Formula & Symmetry & System & Functional & Remark & Result \\
\hline
InCs2H5 & No. 123 & uniaxial strain ∥ [110]: +1% & r²SCAN & - & hole mass (harmonic mean over directions) 0.815 m_e; energy relative to the unstrained cell 0.052 meV/atom; uniaxial stress, positive in tension 0.141 GPa \\
NiK4P2 & No. 166 & - & r²SCAN & not the ground state; doubtful & hole mass (harmonic mean over directions) 3.392 m_e \\
Ba3P2O8 & R-3m & - & PBEsol & doubtful: two programs disagree under PBEsol & hole mass (harmonic mean over directions) 1.964 m_e \\
Zn2YSbO6 & No. 146 & - & PBEsol & doubtful & hole mass (harmonic mean over directions) 4.039 m_e \\
LiGeN & No. 62 & - & LDA & - & hole mass (harmonic mean over directions) 1.052 m_e \\
TiLa3O4Cl5 & No. 62 & - & PBEsol & - & hole mass (harmonic mean over directions) 0.882 m_e \\
C16H11BrO & No. 14 & pressure: 3 GPa & r²SCAN+D3(BJ)-ATM & - & hole mass (harmonic mean over directions) 2.627 m_e \\
gallium phosphate & No. 12 & constrained to the GaVO4 lattice & PBEsol & - & hole mass (harmonic mean over directions) 2.934 m_e \\
C6H6N2O2Te & P-1 & +1% biaxial strain in the (001) plane & rVV10 & - & hole mass (harmonic mean over directions) 2.228 m_e; energy relative to the unstrained cell 0.112 meV/atom; mean in-plane stress, positive in tension 0.169 GPa \\
C12H10P2Te2 & No. 1 & - & LDA & - & hole mass (harmonic mean over directions) 0.954 m_e \\
cinnabar-type mercuric oxide & - & under biaxial strain of -0.75% in the (10-10) plane & r²SCAN-L & doubtful & hole mass (harmonic mean over directions) 1.878 m_e \\
FrMnBi & P4/nmm & - & SOGGA & - & hole mass (harmonic mean over directions) 0.715 m_e; largest spin moment on one atom 3.891 μB; orbital moment of the most magnetic element 0.100 μB \\
Zn2In3AlO8 & R-3m & - & revTPSS & doubtful & hole mass (harmonic mean over directions) 1.393 m_e \\
KTP-type TiRbPO5 & - & pressure: 10 GPa & LDA+U & doubtful & hole mass (harmonic mean over directions) 1.816 m_e \\
carbon disulfide & No. 60 & - & vdW-DF3-opt2 & doubtful & hole mass (harmonic mean over directions) 1.454 m_e \\
TiPbGe2O7 & No. 5 & constrained to the CaTiGe2O7 lattice & PBEsol & - & hole mass (harmonic mean over directions) 1.600 m_e \\